According to r2SCAN+rVV10, orthorhombic Zn(H2PO2)2 (zinc hypophosphite) (Pmma, orthorhombic) has an in-plane effective electron mass m*e,∥ of 0.54 m0, an electron effective mass mn* (density of states) of 0.67 m0, an effective DOS Nc (T = 300 K) of 1.4e+19 per cm³, an energy separation between the two lowest conduction bands of 0.82 eV, a mh* of 2.6 m0 and an in-plane hole effective mass m*h,∥ of 3.6 m0.